Simulation summary

With ωB97X-D3(BJ), we obtain for gaseous PtOF2⁻ (doublet, anion of: difluorooxoplatinum) a Hirshfeld charge on the Pt atom of 0.24 e, a Hirshfeld charge on the O atom of -0.42 e, a Hirshfeld charge on each F atom of -0.41 e, a Hirshfeld spin population on the Pt atom of 0.46, a Hirshfeld spin population on the O atom of 0.50 and a Hirshfeld spin population on each F atom of 0.02.

With DFT-r2SCAN, we obtain for a Ga atom (bonded to 4 O; 3.21 Å from the defect) at interstitial H (charge -1; as a hydroxyl; nearest metals Ga at 2.5 Å, In at 2.5 Å, Ga at 2.6 Å, Ga at 3.0 Å and Ga at 3.0 Å) in In-Ga-Zn oxide (amorphous, 2:3:1 metal atomic ratio) (remark: not checked against measurements; a learned potential made the glass; it may ionize in a larger cell; metals trap two of the electrons, and in HSE06 such forms are almost never as stable as charge +1; without the cell's charged background, about 0.2 eV higher per unit of positive charge; with the core hole its sign may differ) an initial-state Ga 1s binding-energy shift (relative to its element's mean in the defect-free film) of 0.30 eV and an initial-state Ga 1s binding-energy shift (relative to the same atom without the defect) of -0.07 eV.

With scalar-relativistic PBE0, we obtain for a neutral B atom interacting with a neutral Tc atom in vacuum (lowest electronic state found, classical scattering, repulsive part of the potential, vs. center-of-mass energy) (remark: not checked against measurements) a momentum-transfer cross section (at 100 eV) of 2.30 Å², a momentum-transfer cross section (at 300 eV) of 1.33 Å², a momentum-transfer cross section (at 1000 eV) of 0.610 Å² and a momentum-transfer cross section (at 3000 eV) of 0.263 Å².

With r²SCAN ΔSCF on r²SCAN+rVV10 geometries, we obtain for a surface Si atom (bonded to 4 Ni and Si, and to Si of the adsorbate; 0.2 Å above the adsorbate-free surface's top heavy atom; one of 2 alike) beside reacted SiCl2 (split into ClSi (on Ni and Si) and Cl (on Si)) on clean NiSi(010) (Pnma setting, b the shortest axis) (areal coverage of 0.89 per square nanometer) (remark: its lab check passed, but had no case like this; the thin slab distorts; the surface is metastable, as it has a lower form; other products may be lower) a core-level Si 2p3/2 binding energy (from the Fermi level, calibrated to one measured line) of 98.97 eV, a core-level Si 2p3/2 binding-energy shift (relative to the substrate's own line) of -0.59 eV, an initial-state part of the Si 2p3/2 shift (relative to the substrate's own line) of -0.49 eV and a final-state (screening) part of the Si 2p3/2 shift (relative to the substrate's own line) of -0.10 eV.

Calculations on bond cleavage in adsorbed SiCl2OC(CH3)(CHC(CH3)(O)) yielding the adsorbates SiClOC(CH3)(CHC(CH3)(O)) and Cl on the Si-terminated (011) facet of the MnP-type phase of RhSi (cell edges b < a < c) with rev-vdW-DF2 yield a Si-Cl distance in the transition state (breaking bond) of 2.37 Å, a magnitude of the transition state's imaginary frequency (rigid slab) of 46 cm-1, a net Bader charge on the adsorbate in the transition state of -1.46 e and a zero-point correction to the forward barrier of -0.02 eV.

Calculations on the Ga_Ru defect 0.7 Å below the Ru(10-10) surface with RPBE on rescaled rev-vdW-DF2 geometries (remark: the same calculation in rev-vdW-DF2 missed its lab check on pure metals) yield a substitution energy (Ga taken from gaseous GaH3 minus 3/2 H2, Ru returned to solid Ru) of -2.33 eV and a segregation energy (from the like site 4.6 Å deep, negative if this site is favored) of -1.16 eV.

With DFT-HSE06, we obtain for an N vacancy in the near-interface region of Si3N4 on polar-face Al0.25Ga0.75N (1.4 Å from the N-face Al0.25Ga0.75N (000-1) interface (interface 2) into the amorphous Si3N4, bonded to 3 Si) (remark: one site in one model; not converged with the cell's size; this method missed its lab check; includes rebonding) a mass-weighted displacement ΔQ between the charge states (+1/-1) of 11.4 amu^½ Å.

With RPBE, we obtain for cubic InP (indium phosphide) in F-43m (constant hydrostatic P = −2 GPa, tension ∥ [100], other σij relaxed, σ and ε referenced to the state under P alone) a true tensile stress (at 15% tensile strain) of 8.58 GPa, a true tensile stress (at 17.5% tensile strain) of 9.86 GPa, a true tensile stress (at 20% tensile strain) of 11.0 GPa, a true tensile stress (at 22.5% tensile strain) of 12.0 GPa, a true tensile stress (at 25% tensile strain) of 12.7 GPa and a true tensile stress (at 27.5% tensile strain) of 13.3 GPa.

With PBE0-D3(BJ), we obtain for the gas-phase reaction VO(OiPr)3 → V(O)H(OiPr)2 + Me2CO (remark: not checked against measurements) a reaction enthalpy at 298 K of 181.4 kJ/mol and a reaction entropy at 298 K and 1 bar of 206 J/(mol K).

With DFT-r2SCAN, we obtain for a Ga atom (with a share of the trapped electrons; neighbours O at 1.84, 1.87 and 1.93 Å; nearest metal Ga at 2.37 Å; 5.21 Å from the defect) at an O vacancy holding one H (charge -1; as H on metal; the missing O was bonded to 1 Ga and 3 Zn; nearest metals Ga at 1.8 Å, Zn at 1.9 Å, Zn at 2.2 Å, Zn at 2.6 Å and Zn at 3.3 Å) in amorphous In-Ga-Zn oxide (In:Ga:Zn = 1:3:6) (remark: not checked against measurements; a learned potential made the glass; metals trap two of the electrons, and in HSE06 such forms are almost never as stable as charge +1; without the cell's charged background, about 0.2 eV higher per unit of positive charge; with the core hole its sign may differ) an initial-state Ga 1s binding-energy shift (relative to its element's mean in the defect-free film) of -0.19 eV and an initial-state Ga 1s binding-energy shift (relative to the same atom without the defect) of -0.22 eV.

With DFT-r2SCAN, we obtain for P21/c Hf0.5Zr0.5O2 with 18.8% of the cations replaced by Si (stress-free, Hf13Zr13Si6O64 SQS supercell, one configuration) (remark: not checked against measurements; the monoclinic phase is strongly distorted) a mean optical permittivity of 4.44.

With ωB97M-V//ωB97X-D3(BJ), we obtain for gas-phase PH3⁺ formation via e⁻ + NbF5(PH3) → NbF5 + PH3⁺ + 2e⁻ (remark: not checked against measurements) a thermochemical threshold energy at 0 K of 10.31 eV.

Calculations on the reaction Hf(CH3NCH2)(N(CH3)2)* → Hf(N(CH3)2)* + CH3NCH2* on Si-terminated HfSi(210) (axes b < c < a) with optB88-vdW//rev-vdW-DF2 (remark: the same calculation in rev-vdW-DF2 missed its lab check) yield an activation barrier from the adsorbed reactant of 1.68 eV.

With LAK on r²SCAN geometries, we obtain for the P6₃mc phase of ZnO with 2.08% of its zinc atoms replaced by germanium (8.8×10²⁰ cm⁻³) (neutral dopants on a regular lattice, r2SCAN cell of the dopant-free crystal, SOC off) (remark: not checked against measurements; the Fermi level is uncertain) a Fermi level above the conduction band edge of 1.437 eV.

Calculations on H_i point defect near the interface of a-SiO2 on a-InGaZnO4 (on the a-InGaZnO4 side, 3.5 Å from interface 1, bonds: 1 O at charge +1, 1 Ga at charge -1) with DFT-HSE06 (remark: one site in one model) yield a net spin moment (charge state +1) of 0.00 μB, a length of the H atom's shortest bond, to O (charge state +1) of 1 Å and an intrinsic atomic orbital (IAO) charge of the H atom (charge state +1) of 0.38 e.

Calculations on one iridium atom on free-standing monolayer 1H-MoSe2 with a vacancy of one molybdenum and three of its selenium neighbours (cut from the upper face) with rev-vdW-DF2 on r²SCAN+rVV10 geometries (remark: the same calculation in r2SCAN+rVV10 missed its lab check; the top is a crossing of two electronic states) yield an energy relative to the free atom (at the transition state for passing through) of -7.75 eV and an energy relative to an adatom on the pristine sheet (at the transition state for passing through) of -4.59 eV.

With B2GP-PLYP-D3(BJ)//ωB97X-D3(BJ), we obtain for the gas-phase dissociative ionization e⁻ + InMe3(C2H4) → InMe2(C2H4) + CH3⁺ + 2 e⁻ (remark: not checked against measurements) a thermochemical threshold energy at 0 K of 12.42 eV.

With ωB97M-V//ωB97X-D3(BJ), we obtain for the gas-phase dissociative ionization e⁻ + Al(vinyl)Cl → AlCl + C2H3⁺ + 2 e⁻ (remark: not checked against measurements) a thermochemical threshold energy at 0 K of 10.10 eV.

Calculations on an In atom (with a share of the trapped electrons; neighbours O at 2.16, 2.17 and 2.17 Å; nearest metal In at 2.93 Å; 3.91 Å from the defect) at interstitial H (charge -1; as a hydroxyl; nearest metals Zn at 2.5 Å, Zn at 2.5 Å, Zn at 2.6 Å, In at 2.6 Å and In at 2.6 Å) in amorphous indium zinc oxide with an atomic In:Zn ratio of 1:1 with r²SCAN ΔSCF (remark: not checked against measurements; a learned potential made the glass; metals trap two of the electrons, and in HSE06 such forms are almost never as stable as charge +1; without the cell's charged background, about 0.2 eV higher per unit of positive charge) yield a core-level In 3d binding-energy shift (relative to its element's mean in the defect-free film) of -0.08 eV.

Calculations on an ordered monolayer of the amine C4H11N (R-NH2 → RNH2*, R = butyl) on pristine Cu2O(111) (3.23 molecules/nm², 1 per cell) with optB88-vdW on rev-vdW-DF2 geometries (remark: not checked against measurements; a non-stoichiometric surface may be more stable; includes a rearrangement of the surface) yield a reaction energy per molecule (from the uncoated surface and the gas, negative if favourable) of -2.12 eV.

Calculations on a free-standing (110) film of 8 cation layers cut from zinc blende (F-43m) ZnO (indexed on a 4.5 × 4.5 × 4.5 Å cell, bare) with r²SCAN+rVV10 (remark: not checked against measurements) yield a surface stress along the cell's 3.21 Å edge (positive if tensile) of -1.48 N/m, a surface stress perpendicular to the cell's 3.21 Å edge (positive if tensile) of -0.09 N/m and a magnitude of the shear surface stress along the cell's 3.21 Å edge of 0.00 N/m.

With DFT-r2SCAN, we obtain for H interstitial migration in trigonal Ta2N (ditantalum nitride) in P-31m (at the energy maximum along the (001) in-plane migration path, 3 Ta and 1 N around H) a shortest H-Ta distance of 1.81 Å, a shortest H-N distance of 2.27 Å, a distance of H from the nearest ideal Ta site of 1.67 Å and a length of H's hop of 1.78 Å.

Calculations on an adatom of sulfur on the (100)-oriented iridium surface (most favorable site, 1.7 S atoms nm⁻²) with r²SCAN+rVV10 on rescaled rev-vdW-DF2 geometries (remark: the same calculation in rev-vdW-DF2 missed its lab check on pure metals; the real surface reconstructs, unlike this one) yield an adsorption energy (S taken from gaseous H2S minus H2, negative if exothermic) of -3.01 eV.

With r²SCAN+rVV10, we obtain for a free-standing rock-salt (Fm-3m) GaN(100) slab with 8 cation layers (no adsorbates) (remark: not checked against measurements) a mean bond length of N bound to 5 cations (at the surface) of 2.11 Å and a mean Bader charge of N bound to 5 cations (at the surface) of -1.65 e.